Calculated properties

According to PBEsol+D3(BJ), trigonal BeZn3S4 (space group P3m1, no. 156) has an E_form of -0.92 eV per atom.
According to PBE, rhombohedral IrCu (space group R-3m, no. 166) has an E_form of 0.10 eV per atom.